Computed values

CrZrV2O6 (R3) by DFT-r2SCAN (remark: the magnetic order is undecided) → largest atomic moment 2.39 μB, magnetisation 0.00 T
Pt2NiSe3 (P42/mbc) by DFT-r2SCAN → formation energy -0.30 eV per atom
TaZr2B6 (P6/mmm) by DFT-r2SCAN → magnetic moment 0.00 μB per atom
Si2ON2 (Imm2), (110) slab by DFT-r2SCAN → surface energy 2.22 J/m²
AlWGe (C2/c) by DFT-r2SCAN → magnetic moment 0.00 μB per atom
Nb2Au3Cu3Se8 (R3m) by DFT-HSE06 → calculated band gap 1.83 eV
ordered Mg0.25Cd0.75Sb2 (C222), (221) slab by r²SCAN+rVV10 → surface energy 0.54 J/m²
BaMg2Bi2 (Pnma) by DFT-r2SCAN → shear modulus 18 GPa, Young's modulus 46 GPa
CrO2 (I4/m) by r²SCAN+rVV10, from the Fermi surface → mean plasma frequency 1.25 eV; vs experimental value: CrO2 (rutile, P42/mnm): plasma energy = 2 eV (film, approximate, decoupled (unscreened) plasma energy, optical reflectivity)
InTe (Fm-3m), (100) surface by DFT-r2SCAN → work function 4.46 eV
Ga6Mg5O14 (C2/m) by DD-RSH-CAM with spin-orbit coupling → calculated band gap 6.40 eV
V2GaKO7 (P21/c) by r²SCAN+U → formation energy -2.35 eV per atom
AlGaLiSiSb (R3m) by DFT-r2SCAN → magnetic moment 0.00 μB per atom
As2Te (P-3m1) by rev-vdW-DF2 → magnetic moment 0.00 μB per atom
PdPtBe4 (F-43m) by DFT-r2SCAN → magnetic moment 0.00 μB per atom
RbCuS (P63/mmc) by DFT-HSE06 → calculated least direct gap 1.52 eV, density 4.22 g/cm³, energy above competing phases 84 meV/atom